r2SCAN+rVV10 predicts that CsAlS2 (space group C2/c) has a net magnetization of 0.00 μB per atom.
r2SCAN+rVV10 predicts that tin thiohypodiphosphate (space group #1) has a net magnetization of 0.00 μB per atom.
DFT (PBE) gives Sr2MgTeO6 (space group #87) a net magnetization of 0.00 μB per atom.
HSE06+D3 predicts that TlAgI2 (space group I4/mcm) has a net magnetization of 0.00 μB per atom.